Computed values

Task: estimate the r2SCAN+D3(BJ) result for rhombohedral NaLiTaNbO6 (R3, rhombohedral) (remark: doubtful: the cell and its end members may not have kept one structure).
Answer: energy of mixing from NaLiNb2O6 and NaLiTa2O6 in the R3 structure 2.188 meV/atom